First-principles data

According to r2SCAN meta-GGA, Mn2Al3Ge (C2) has an atomic volume of 14.2 Å³ per atom. According to HSE06 hybrid DFT, ZnCoS<sub>2</sub> (I-42d) has a calculated E<sub>gap</sub> of 3.18 eV.